DFT results

r²SCAN ΔSCF on r²SCAN+rVV10 geometries gives a C atom (in a molecule with no bond to the surface; bonded to 3 H and C; one of 3 alike) of intact adsorbed tBuNHNH2 on (101) surface of α-cristobalite SiO2 with a single-silanol density of 4.9 nm⁻² (adsorbate coverage of 0.61 per nm²) (remark: not checked against measurements) a core-level C 1s binding-energy shift (relative to C bonded to 3 H and C in gaseous tBuNHNH2, a mean over 3 such atoms) of 0.64 eV, an initial-state part of the C 1s shift (relative to C bonded to 3 H and C in gaseous tBuNHNH2, a mean over 3 such atoms) of 1.11 eV and a final-state (screening) part of the C 1s shift (relative to C bonded to 3 H and C in gaseous tBuNHNH2, a mean over 3 such atoms) of -0.47 eV.